Computed values

ZrVSi2O7 in C2, neutral O vacancy (site 3 of 4), 33-atom cell; PBEsol; total spin magnetic moment of the cell: 8.999 μ_B; largest atomic spin magnetic moment: 2.470 μ_B
B4N3P in Amm2, neutral B vacancy (next to 2 N), 64-atom cell; r2SCAN+rVV10 (remark: doubtful); total spin magnetic moment of the cell: 0.333 μ_B; largest atomic spin magnetic moment: 0.021 μ_B